DFT results

cubic InDy3N (Pm-3m, No. 221), (110)-oriented surface, top layer 2 Dy, then DyInN; DFT-r2SCAN; work function: 2.80 eV
BaCu2SnS4 (P3121), S vacancy, site 6c at 0.06 0.56 0.05, in the growth that favours it most; r2SCAN with HSE06 band edges (remark: further charges may be stable); defect formation energy at the valence band maximum (q = 0): 0.90 eV
rhombohedral WCa3O6 (R-3, No. 148), vacant oxygen site, crystallographic site 18f, atomic coordinates (0.03, 0.19, 0.4); r2SCAN with HSE06 band edges (remark: further charges may be stable); luminescence band width at 300 K for capture of a hole by the defect with charge +1: 0.71 eV
PdAuIn2 (P-3m1), (0001) surface, ending in half a plane of Au over In; DFT-r2SCAN; E_surf: 1.14 J m-2
rhombohedral Bi2Sr3Te2S4 (R-3m, No. 166); DFT-HSE06; theoretical monolayer energy gap: 2.11 eV
monoclinic ZrO2 (P21/c), Cl on O's site next to Mg on Zr's site; DFT-HSE06; double acceptor level (-1/-2) above Ev: 5.18 eV; double acceptor level (-1/-2) below Ec: 0.03 eV
orthorhombic CuCa2O3 (Immm, No. 71), (110)-oriented surface, top layer O, then Ca2CuO2, from the bulk band edges; DFT-r2SCAN; VBM depth below vacuum: 5.21 eV
Ta4AlC3 (P63/mmc), Al migration by the vacancy mechanism, path: the easiest; r2SCAN on a learned potential's paths; diffusion energy barrier: 0.70 eV